According to HSE06, α-zinc pyrovanadate (-1% [001] uniaxial strain) has a calculated E_gap of 4.3 eV.

According to PBEsol, Ca2MnSeO6 (space group I4/m) (remark: not the ground state) has a formation energy from the elements of -2.0 eV per atom.

According to HSE06, LaRu2Ge2N (space group Fmmm) has a density of states N(E) averaged over approximately E_F ± 0.4 eV of 0.263 states/eV per atom and a maximum zone-centre vibrational frequency of the computational cell of 817.9 1/cm.

At the PBEsol level, Br5 Cl1 In1 Li2 Rb1 (space group P1) (at p = 4 GPa) shows an average volume per atom of 26 Å³/atom.

According to PBEsol, H2 S1 Sr2 (space group I4/mmm) (remark: doubtful) has a harmonic mean of the directional hole effective masses of 1.274 m₀.

At the PBEsol+D3(BJ) level, w-aluminum nitride (under uniaxial strain of +1% in the [0001] direction, other dimensions fixed) shows a calculated E_g^dir of 4.171 eV. In the lab, unstrained AlN (adamantine, P63mc) shows a band gap of 6.2 eV (300 K).

According to MS2, Ru2 Sb1 Ta1 (space group P4/mmm) (fixed HfRu₂Sb cell) has a density of states N(E) averaged over approximately E_F ± 0.2 eV of 0.964 states/eV per atom and a ⟨v_F⟩ of 3.425 10⁵ m/s.

At the r²SCAN level, Al4 Ga3 In1 La2 (space group Amm2) (+1.6% [001] uniaxial strain) shows a density of states N(E) averaged over approximately E_F ± 0.2 eV of 0.485 states/eV per atom, an energy relative to the unstrained structure of 1.003 meV per atom and a stress along the uniaxial loading direction (positive for tension) of 0.873 GPa.